At the RPBE on rescaled r2SCAN geometries level, an additional F atom in a-Ir45Ta55 (mean over cells, without zero-point energy) (remark: not checked against measurements; a site's energy may be too low, if the glass itself settled; a most stable site has a host atom moved to another place, and a lower one may have been missed; the search's rougher settings may have chosen the wrong site or path; a learned potential made the glass) shows a solution energy at the most stable site (per atom, from F2 gas) of -2.21 eV.

At the CCSD(T)//ωB97X-D3(BJ) level, the gas-phase ligand-exchange reaction WBr5 + GeH4 → WHBr4 + GeH3Br (remark: not checked against measurements; strong spin-orbit coupling is left out) shows a reaction enthalpy at 298 K of 8.4 kJ/mol.

According to RPBE, a two-Hf-backed O dangling-bond trap near the amorphous HfO2/single-layer MoS2 interface (1.5 Å into the amorphous HfO2 from interface 2, total charge 0, reaction: O-H + H′2 → O-H′ + HH′) (remark: one path at one site in one model; may include a change elsewhere in the stack; not checked against measurements) has a forward barrier of 1.84 eV, a reverse barrier of 1.52 eV and a reaction energy (final less initial state) of 0.32 eV.

According to harmonic transition-state theory on r2SCAN+rVV10//rev-vdW-DF2, the reaction MoH2Cp2* → MoH2(Cp)* + (Cp)* on Mo(110) precovered with 11.4 O per nm² (1.75 nm² cell) (remark: the same calculation in rev-vdW-DF2 missed its lab check on clean surfaces' barriers; the layer has a lower arrangement that the search missed; the barrier may be far too high, as the path may not begin at the reactant's lowest pose; the saddle has no imaginary mode on a rigid slab; the layer rearranges into a higher form than its reference, and a lower one may exist; may be too fast, as any rise to the separated fragments isn't counted) has a log10 of the reaction probability per collision from the gas (300 °C, if the layer doesn't block it) of 0.0.

At the RPBE//rev-vdW-DF2 level, the reaction CH2C(C)CH* → CH2CC* + CH* on Al/Cu-terminated θ-CuAl2(101) (remark: not checked against measurements) shows a reaction energy (each species adsorbed separately) of 0.74 eV.

According to harmonic transition-state theory on rev-vdW-DF2, the reaction SiH2I2* → SiHI2* + H* on Si-terminated tetragonal WSi2(112) precovered with 4.0 N(CH3)2 per nm² (1.24 nm² cell) (remark: this method missed its lab check on clean surfaces' barriers; the barrier may be too low, as DFT didn't follow the whole path) has a log10 of the forward rate constant in s⁻¹ (200 °C) of 6.0, a log10 of the forward rate constant in s⁻¹ (300 °C) of 7.2, a log10 of the forward rate constant in s⁻¹ (400 °C) of 8.1, a log10 of the backward rate constant in s⁻¹ (300 °C, per site at unit coverages) of 4.4 and a log10 of the reaction probability per collision from the gas (300 °C, if the layer doesn't block it) of -6.6.

At the optB86b-vdW on r2SCAN geometries level, Bi solute in N5Ta4 [I4/m] (rich limits set by the pure elements or spontaneous vacancies, ignoring other compounds) (remark: not checked against measurements; this route is in doubt) shows an equilibrium activation energy of diffusion as an interstitial, from its most stable site (Ta-rich) of 5.75 eV and an equilibrium activation energy of diffusion as an interstitial, from its most stable site (N-rich) of 7.15 eV.

At the r2SCAN + harmonic transition-state theory level, a gallium dangling bond back-bonded to three nitrogen atoms near the interface of SiO2 on polar Al0.25Ga0.75N faces (0.6 Å into the Al0.25Ga0.75N from interface 1, the metal face, (0001), of Al0.25Ga0.75N against SiO2, total charge 0, reaction: among the atoms of Ga• + NH3, a step that breaks N-H and forms Ga-H) (remark: one path at one site in one model; a more direct path may be much lower; only H's modes are counted, with one too many at the saddle; no tunnelling; not checked against measurements) shows a kinetic isotope effect on the forward rate, hydrogen over deuterium (at 125 °C) of 3.5 and a kinetic isotope effect on the forward rate, hydrogen over deuterium (at 400 °C) of 1.9.

According to r2SCAN on r2SCAN+rVV10 geometries, a surface O atom (bonded to 3 Hf, and to Mo of the adsorbate; 1.4 Å below the adsorbate-free surface's top heavy atom) beside intact adsorbed MoF6 on hydroxylated m-HfO2(-111) with 2.3 terminal OH, 2.3 bridging OH and 2.3 H2O per nm² (coverage 0.76 per nm²) (remark: a bond of the surface opens) has a Bader charge of O (ground state) of -1.15 e and a Bader charge of O (with the core hole, counting its charge) of -0.76 e.

At the harmonic transition-state theory on r2SCAN+rVV10//rev-vdW-DF2 level, the reaction SiHCl3* → SiHCl2* + Cl* on Si-terminated Mo3Si(110) precovered with 14.8 F per nm² (1.35 nm² cell) (remark: the same calculation in rev-vdW-DF2 missed its lab check on clean surfaces' barriers; the layer has a lower arrangement that the search missed; the barrier may be too high, as the path starts above the reactants' lowest state; the surface itself rearranges; counts from the reactant's rearranged layer; the top may be too high, as its layer is in a higher form than the reactant's; may include a further rebuilding of the surface; a lower path may have been missed) shows a log10 of the reaction probability per collision from the gas (300 °C, if the layer doesn't block it) of -31.4.

At the DD-PBE0 level, interstitial H in amorphous In2O3 (in cells of 150 atoms) (18 sampled sites that can trap electrons, Fermi level at the conduction band minimum) (remark: a learned potential made the glass; not checked against measurements) shows a share of sites whose stable charge is +1 of 100 %.

At the RPBE on rescaled r2SCAN geometries level, an unsupported Ø 1.06 nm nanowire with [0001] axial orientation, made of Al3Ni2 [P-3m1] (32 atoms per repeat, as Al19Ni13, 300 K, current along the wire) (remark: not checked against measurements) shows a ballistic conductance of 8.65 G₀, a ballistic conductance per cross-sectional area of 0.730 ×10¹⁵ S/m², a ratio to the bulk's ballistic conductance per area of 1.63 and a ratio to the bulk's conductivity (at the same constant relaxation time) of 1.12.

According to LAK ΔSCF on r2SCAN geometries, the nearest metal to an H on metal at an O vacancy holding two H (charge +2) in a-GaZnO (Ga:Zn = 5:1) (remark: not checked against measurements; a learned potential made the glass; without the cell's charged background, about 0.2 eV higher per unit of positive charge) has a core-level Ga 2p binding-energy shift (relative to its element's mean in the defect-free film, mean over 8 sites where that is Ga) of 0.32 eV, a core-level Ga 2p binding-energy shift (relative to its element's mean in the defect-free film, lowest of 8 sites where that is Ga) of 0.02 eV and a core-level Ga 2p binding-energy shift (relative to its element's mean in the defect-free film, highest of 8 sites where that is Ga) of 0.75 eV.

At the r2SCAN with HSE06 band edges level, boron in an interstitial position (B_i) in m-zirconium dioxide (remark: a lower state may be missing) shows a zero phonon line (hole capture at charge -3) of 4.56 eV, a relaxation energy (hole capture at charge -3) of 0.92 eV, a mean phonon energy (hole capture at charge -3) of 52 meV, a lower bound on the Huang Rhys factor (hole capture at charge -3) of 17.6, a classical barrier to nonradiative capture (hole capture at charge -3) of 3.59 eV and an emission width at 300 K (hole capture at charge -3) of 0.59 eV.

At the r2SCAN+rVV10 level, a polar Pca2_1 Hf0.5Zr0.5O2(001) slab between the V faces of two VN(111) electrodes shorted together (8 cation planes thick, ordered alloy, rock-salt VN strained to fit the film, abrupt single-domain model, polarization counted from cubic fluorite, polarized from bottom to top, with one O moved from the film's outermost layer into the electrode at the top interface, one per 79 Å², neutral cell, planes counted from the interface that the polarization points away from) (remark: not checked against measurements; an electrode reconstructed; the vacancy moved or changed its form; the defect may be spread over several sites) shows a mean cation Bader charge in cation plane 1 of 2.36 e, a mean cation Bader charge in cation plane 2 of 2.67 e, a mean cation Bader charge in cation plane 3 of 2.67 e, a mean cation Bader charge in cation plane 4 of 2.67 e, a mean cation Bader charge in cation plane 5 of 2.67 e and a mean cation Bader charge in cation plane 6 of 2.67 e.

At the HSE06 on r2SCAN+rVV10 geometries level, non-polar orthorhombic (Pbcn) ZrO2 with Se on 3.12% of the anion sites (stress-free, Zr32O62Se2 cell) (remark: not checked against measurements) shows a theoretical band gap (counting any defect levels) of 4.37 eV.

According to DFT (r2SCAN), an O atom (bonded to 3 Ga; 3.95 Å from the defect) at interstitial H (charge +1; as a hydroxyl; nearest metals Ga at 2.6 Å, Ga at 2.6 Å, Ga at 2.7 Å, Ga at 3.1 Å and In at 3.3 Å) in a-InGaO (In:Ga = 1:2) (remark: such values missed their lab check; a learned potential made the glass; includes a lasting rearrangement of the glass) has a quadrupole coupling C_Q of ¹⁷O of 5.86 MHz and a field-gradient asymmetry η of 0.10.

At the r2SCAN on HSE06 geometries level, the nitrogen–aluminum complex (N_O–Al_La) in A-lanthana (charge 0, spin 1/2, on the O site with 6 La at a mean 2.73 Å, about Cs symmetry, nucleus: O with 4 La at 2.34 to 2.41 Å, 3.0 Å from the atom with the most spin, mean of 2 alike) (remark: this charge is never the stable one; in a test radical the isotropic part was over 25% off the all-electron value) shows an isotropic ¹⁷O hyperfine coupling a of -0.40 MHz and an axial ¹⁷O hyperfine coupling b (A∥ = a + 2b) of -1.01 MHz.

According to LAK on r2SCAN geometries, a Zn atom (with a share of the trapped electrons; neighbours O at 1.90 and 2.13 Å; nearest metal Zn at 2.38 Å; 1.71 Å from the defect) at an O vacancy with one H 4.0 Å away (charge -1; as H on metal; the missing O was bonded to 1 Ga and 2 Zn; the metals nearest to the vacant site are Zn at 1.4 Å, Zn at 1.7 Å, Ga at 2.1 Å, Ga at 3.1 Å and Zn at 3.2 Å) in a-GaZnO (Ga:Zn = 1:2) (remark: such values missed their lab check; a learned potential made the glass; metals trap two of the electrons, and in HSE06 such forms are almost never as stable as charge +1; the sign means little, as η is near 1) has a quadrupole coupling C_Q of ⁶⁷Zn of 42.0 MHz and a field-gradient asymmetry η of 0.93.

At the HSE06 on r2SCAN geometries level, an O atom (bonded to 1 In and 2 Ga; 3.93 Å from the defect) at interstitial H (charge +1; as a hydroxyl; nearest metals Ga at 2.3 Å, Zn at 2.4 Å, Zn at 2.4 Å, Ga at 2.7 Å and Ga at 3.0 Å) in amorphous 1:4:1 indium-gallium-zinc oxide (remark: such values missed their lab check; a learned potential made the glass) shows a quadrupole coupling C_Q of ¹⁷O of 5.01 MHz.

At the DFT (r2SCAN) level, a bismuth atom occupying a tantalum lattice site (Bi_Ta) in N6Ta5 [P63/mcm] (the lowest of the inequivalent sites) (remark: not checked against measurements; the ideal crystal is unstable in this method) shows a solution energy (against bulk Bi and bulk Ta) of 6.86 eV.

At the r2SCAN on r2SCAN+rVV10 geometries level, a Ru atom (bonded to 8 C, and to Cu of the surface) of intact adsorbed RuCpEt(CO)2 on bare Cu(111) (coverage 1.14 per nm²) shows a Bader charge of Ru (ground state) of 0.65 e, a Bader charge of Ru (with the core hole, counting its charge) of 0.30 e and an adsorbate's gain of Bader electrons with the core hole (which overstates the charge transfer) of 1.00.

At the r2SCAN+rVV10 level, a shorted capacitor of polar (Pca21) Hf0.5Zr0.5O2 (111) between Ru(0001) electrodes (6 cation planes thick, ordered alloy, hcp Ru strained to fit the film, abrupt single-domain model, polarization counted from cubic fluorite, with Zn in place of all the outermost cations and 1 O removed for each outermost cation at its top interface) (remark: not checked against measurements; such voltages were far off in lab checks, mostly with the wrong sign) shows a built-in voltage (top electron barrier minus bottom, at zero displacement field) of 0.91 V.

At the r2SCAN+rVV10 level, a shorted thin-film capacitor of wurtzite-structured Al0.67Sc0.33N(0001) with Ti-terminated TiN(111) as top and bottom electrodes (8 cation planes thick, ordered alloy with zigzag chains of the rarer cation, rock-salt TiN strained to fit the film, abrupt single-domain model, polarized from bottom to top, with one added N atom in the layer of cation plane 5 from the bottom, one per 55 Å², neutral cell, planes counted from the interface that the polarization points away from) (remark: not checked against measurements; the electrode is strained by up to 5.6%) shows a defect-induced band shift relative to the Fermi level in cation plane 7 of 0.34 eV and a defect-induced band shift relative to the Fermi level in cation plane 8 of 0.15 eV.